compound & space group & case & functional & remark & electron work function [eV] & expt. \\
\hline
Fe & Fm-3m & (111) surface, 9.8 Å film & DFT-r2SCAN & doubtful & 5.2 & Fe (bcc, Im-3m): work function = 4.81 eV (single crystal, (111) face, photoemission) \\